At the HSE06 hybrid DFT level, Rh9BiP5 (space group P1, No. 1) (two dopants in close proximity) (remark: doubtful: it includes the strain energy of another functional's geometry) shows a pair binding energy (negative = bound) of 0.784 eV.
At the r2SCAN+D3(BJ) level, a neutral native aluminum interstitial in InAlS3 (space group C2/m, No. 12) (30-atom simulation cell) shows a maximum change in position of a host atom of 1.090 Å.